According to PBE, W₂NbAl₉ (P1̄) has a density of electronic states g(E) within roughly 0.4 eV on either side of the Fermi level of 0.278 states/eV per atom.

At the PBEsol level, Ti₂NbCo₉ (Cmmm) (+3.6% uniaxial strain along [100]) shows a density of electronic states g(E) within roughly 0.4 eV on either side of the Fermi level of 1.356 states/eV per atom, a strain energy per atom of 13.88 meV atom⁻¹ and a uniaxial stress σ (positive in tension) of 10.84 GPa.

At the r2SCAN level, TiMoN₂ (C2/m) shows a density of electronic states g(E) within roughly 0.4 eV on either side of the Fermi level of 0.363 states/eV per atom.

According to PBE, Fe₄Ta₂O₉ (P3̄c1) (-0.75% biaxial strain in the (0001) plane) has a density of electronic states g(E) within roughly 0.4 eV on either side of the Fermi level of 0.533 states/eV per atom, a near-EF spin polarization of -99.77 %, a highest spin moment of any atom of 3.599 μ_B, a strain energy per atom of 1.067 meV atom⁻¹ and a half-trace of the in-plane stress tensor (compression negative) of -1.864 GPa.

According to LDA, Fe₉Pt₂Co (P4/mmm) has a density of electronic states g(E) within roughly 0.4 eV on either side of the Fermi level of 0.976 states/eV per atom, a near-EF spin polarization of -37.03 % and a highest spin moment of any atom of 2.740 μ_B.

At the BLYP level, Nb₄CN₃ (Cm) shows a density of electronic states g(E) within roughly 0.4 eV on either side of the Fermi level of 0.340 states/eV per atom.

At the LDA level, NbW3S5Se3 (Pm) (+2.25% biaxial strain in the (001) plane) (remark: doubtful) shows a density of electronic states g(E) within roughly 0.4 eV on either side of the Fermi level of 0.253 states/eV per atom.

According to PBE, WTi₃Se₅Te₃ (P3m1) (at 2 GPa) has a density of electronic states g(E) within roughly 0.4 eV on either side of the Fermi level of 0.531 states/eV per atom.